Computed values

DFT-r2SCAN predicts that interstitial Si near the interface of HfO2/SiO2 on Si(001) (2.2 Å into the amorphous SiO2 from interface 2, the first interface of SiO2 with HfO2, bonded to 4 O at charge +2, bonded to 2 O at charge 0) (remark: one site in one model; one charge is only metastable; includes a wider rearrangement of the stack; the defect moves or rebonds away from this site; not converged with the cell's size; its depth differs with its charge; the same calculation in HSE06 missed its lab check) has a transition level above valence band of Si (+2/+1) of 0.97 eV.

TASK gives interstitial H near the interface of ZrO$_2$/SiO$_2$ on Si(001) (within amorphous SiO$_2$, 0.3 Å from interface 4 (Si (001), lower face, against SiO$_2$), bonding to 1 O for Q = +1 and to 1 Si for Q = -1) (remark: one site in one model; its depth differs with its charge; the same calculation in HSE06 missed its lab check) a transition level above valence band of Si (+1/-1) of 0.20 eV.

DFT-HSE06 gives an N vacancy near the interface of Si3N4 on Si(111) (4.5 Å into the amorphous Si3N4 from interface 1, at a site bonded to 3 Si) (remark: one site in one model; this method missed its lab check) a transition level above valence band of Si (+1/-1) of 0.03 eV, a transition level below conduction band of Si (+1/-1) of 1.10 eV, a transition level above valence band of amorphous Si3N4 (+1/-1) of 1.50 eV and a transition level below conduction band of amorphous Si3N4 (+1/-1) of 2.95 eV.

HISS gives a Si vacancy near the SiO$_2$/Si(111) interface (4.0 Å into the Si from interface 1, at a site bonded to 4 Si) (remark: one site in one model; one charge is only metastable; a nearby site is lower; a lower state of another sort isn't counted; the same calculation in HSE06 missed its lab check) a transition level above valence band of Si (+2/+1) of -0.20 eV and a transition level above valence band of Si (-1/-2) of 1.51 eV.

DFT-HSE06 gives H interstitial near the HfO$_2$–Si(001) interface (0.7 Å into the amorphous HfO2 from interface 1, the upper (001) face of Si against HfO2, bonded to 1 O at charge +1, bonded to 1 Hf + 1 Si at charge -1) (remark: one site in one model; one charge is only metastable; its depth differs with its charge; this method missed its lab check) a transition level above valence band of Si (+1/-1) of 1.35 eV, a transition level below conduction band of Si (+1/-1) of -0.22 eV, a transition level above valence band of amorphous HfO2 (+1/-1) of 3.54 eV and a transition level below conduction band of amorphous HfO2 (+1/-1) of 2.01 eV.

TASK predicts that interstitial Si near the interface of Si4O5N2 on Si(001) (0.3 Å from interface 1 on the a-Si$_4$O$_5$N$_2$ side, q = +2: 1 N + 3 Si neighbours, q = -2: 1 O + 2 Si neighbours) (remark: one site in one model; one charge is only metastable; includes a wider rearrangement of the stack; a charge may be bound only by the small cell; the same calculation in HSE06 missed its lab check) has a transition level above valence band of Si (0/-1) of 2.39 eV.